Calculated properties

Crystal; Symmetry; Functional; Result
AlO4W; P21/c; r²SCAN+U; "mean Bader atomic volume of aluminum 3.3 Å^3; mean Bader atomic volume of tungsten 9.6 Å^3; mean Bader atomic volume of oxygen 12.0 Å^3"
AuCuSi2Y; I-4m2; r2SCAN; "mean Bader atomic volume of yttrium 15.3 Å^3; mean Bader atomic volume of copper 13.7 Å^3; mean Bader atomic volume of gold 22.5 Å^3; mean Bader atomic volume of silicon 16.7 Å^3"
OPt2Ti4; Fd-3m; r2SCAN; "mean Bader atomic volume of titanium 10.1 Å^3; mean Bader atomic volume of platinum 24.5 Å^3; mean Bader atomic volume of oxygen 10.5 Å^3"
N6Sc3TiZr2; C2/m; r2SCAN; "mean Bader atomic volume of scandium 8.8 Å^3; mean Bader atomic volume of zirconium 10.9 Å^3; mean Bader atomic volume of titanium 8.5 Å^3; mean Bader atomic volume of nitrogen 13.2 Å^3"
Y2Mg3Ag2; C2/m; r2SCAN; "mean Bader atomic volume of yttrium 19.3 Å^3; mean Bader atomic volume of magnesium 16.8 Å^3; mean Bader atomic volume of silver 39.1 Å^3"
Ba3S7Sb2; C2/c; r²SCAN+rVV10; "mean Bader atomic volume of barium 26.2 Å^3; mean Bader atomic volume of antimony 27.4 Å^3; mean Bader atomic volume of sulfur 30.2 Å^3"
CaGeP; P4/nmm; r2SCAN; "mean Bader atomic volume of calcium 13.6 Å^3; mean Bader atomic volume of germanium 23.4 Å^3; mean Bader atomic volume of phosphorus 31.5 Å^3"
AgCaSi3Sr; Fmmm; r2SCAN; "mean Bader atomic volume of strontium 19.1 Å^3; mean Bader atomic volume of calcium 14.8 Å^3; mean Bader atomic volume of silver 26.1 Å^3; mean Bader atomic volume of silicon 25.5 Å^3"
S6Te2Zr; C2/m; r²SCAN+rVV10; "mean Bader atomic volume of zirconium 12.6 Å^3; mean Bader atomic volume of tellurium 19.1 Å^3; mean Bader atomic volume of sulfur 28.2 Å^3"
CuGe6Ho2; Amm2; r2SCAN; "mean Bader atomic volume of holmium 16.4 Å^3; mean Bader atomic volume of copper 13.9 Å^3; mean Bader atomic volume of germanium 20.9 Å^3"
Br8Hg3Pb; C2/m; r²SCAN+rVV10; "mean Bader atomic volume of lead 24.9 Å^3; mean Bader atomic volume of mercury 22.4 Å^3; mean Bader atomic volume of bromine 35.9 Å^3"
PdPtAgSb; F-43m; r2SCAN; "mean Bader atomic volume of palladium 16.4 Å^3; mean Bader atomic volume of platinum 19.4 Å^3; mean Bader atomic volume of silver 15.3 Å^3; mean Bader atomic volume of antimony 17.9 Å^3"
Co3Zr2; Immm; r2SCAN; "mean Bader atomic volume of zirconium 14.6 Å^3; mean Bader atomic volume of cobalt 15.9 Å^3"
Cs2F12Fe3Zn; C2/m; r²SCAN+U; "mean Bader atomic volume of cesium 38.4 Å^3; mean Bader atomic volume of zinc 8.4 Å^3; mean Bader atomic volume of iron 8.0 Å^3; mean Bader atomic volume of fluorine 14.8 Å^3"
Al2CuGaLa; Imm2; r2SCAN; "mean Bader atomic volume of lanthanum 22.6 Å^3; mean Bader atomic volume of copper 21.7 Å^3; mean Bader atomic volume of gallium 21.1 Å^3; mean Bader atomic volume of aluminum 15.7 Å^3"
Ga4PtSc5; P4/mmm; r2SCAN; "mean Bader atomic volume of scandium 11.7 Å^3; mean Bader atomic volume of platinum 26.8 Å^3; mean Bader atomic volume of gallium 24.8 Å^3"